Simulation summary

compound & case & theory & remark & result \\
\hline
Se vacancy with added 2 H near the interface of amorphous HfO2 on monolayer WSe2 & d = 1.6 Å from interface 1 into ML WSe2 & HSE06+D3(BJ) & one site in one model; this method missed its lab check & isotropic part of the 183W hyperfine tensor at the atom with the largest spin, charge state -3 -37.5 MHz \\
W_Hf defect near the interface between amorphous HfO2 and the amorphous InGa3Zn2O8 beneath it & 6-coordinated site (all O) in amorphous HfO2, 0.6 Å away from interface 2 & hybrid DFT (HSE06) & one site in one model; this method missed its lab check & isotropic part of the 183W hyperfine tensor at the atom with the largest spin, charge state +1 -117.4 MHz \\
W on Ga's site with added H near the interface of amorphous SiO2 on amorphous InGaZnO4 (model 2) & 2.5 Å into the amorphous InGaZnO4 from interface 1 & hybrid DFT (HSE06) & one site in one model; the passivant doesn't stay bonded at the defect; its depth differs with its charge; this method missed its lab check & isotropic part of the 183W hyperfine tensor at the atom with the largest spin, charge state +1 -89.0 MHz \\